Simulation summary

Compound, Symmetry, System, Method, Remark, Result, experiment
Pd3Pt2Ni3, R3m, -, PBEsol+DMFT, -, long-time d-shell moment in the paramagnet (maximum over sites) 0.600 μB; largest instantaneous d-shell magnetic moment 1.066 μB; quasiparticle mass renormalisation 2.027, -
μ-Nb6Co7, R-3m, "ε_[0001] = +2%, uniaxial", PET-OMat-S (machine-learned potential), -, total energy per atom referenced to zero strain 4.393 meV per atom; uniaxial stress σ (positive in tension) 5.044 GPa, -
Sc2Ru4GaIn, P4/mmm, -, r²SCAN, -, average volume per atom 15.7 Å³/atom, -
LaFeCuAl5, Imm2, -, HSE, without LO-TO splitting, highest phonon wavenumber at q = 0 (without LO–TO splitting) 447 cm⁻¹, -
Pb3SrTa2O9, P-3m1, -, r²SCAN, -, E_f -2.39 eV atom⁻¹, -
Pb3Be4S3Te4, R3m, -, r²SCAN, -, mass density 5.611 g cm⁻³; nearest-neighbor distance averaged over all atoms 2.481 Å; unit cell dimension a 3.877 Å; c-axis lattice parameter 86.20 Å; average first-shell bond length around the Pb site 3.070 Å, -
KRbCd2Ir2Cl12, C2, -, HSE, -, calculated E_g 3.81 eV, -
chalcopyrite-type ZnSiP2, -, +1.6% equibiaxial strain in (001), mBJ, -, average electron effective mass 0.41 m_e, unstrained ZnSiP2 (I-42d): electron mass = 0.11 m_e
In4AsSb3, I222, -, GGA-PBEsol, -, average volume per atom 25.6 Å³/atom, -
alpha-O, C2/m, -1% uniaxial strain along [010], HSE06+D3, doubtful: a reported test of magnetic order or of stability may not show what is said of it, magnetic moment per atom 1.00 μ_B/atom, -
IrCo3Ni, Imm2, -2% equibiaxial strain in (010), HSE, -, magnetic moment per atom 0.00 μ_B/atom, -
AgCu2Sn5, Cm, -, r²SCAN+SOC, doubtful: it includes the strain energy of another functional's geometry, E_f 0.17 eV atom⁻¹, -
HfCoNi4, F-43m, -, GGA-PBEsol, -, E_f -0.27 eV atom⁻¹, -
W3ZrS7Te, P3m1, at 2 gigapascals, r²SCAN+D3(BJ), -, unit cell dimension a 3.282 Å; c-axis lattice parameter 24.47 Å; mass density 7.235 g cm⁻³; nearest-neighbor distance averaged over all atoms 2.466 Å; minimum distance from Zr to its nearest neighbors 2.502 Å; longest Zr–X distance (X = first-shell neighbor) 2.506 Å, -
Hf5Se4, I4/m, -, SevenNet-l3i5 (machine-learned potential), -, average volume per atom 21.9 Å³/atom, -
CH7F5N6O2S, P-1, at 1 gigapascals, mBEEF, -, calculated E_g 3.91 eV, -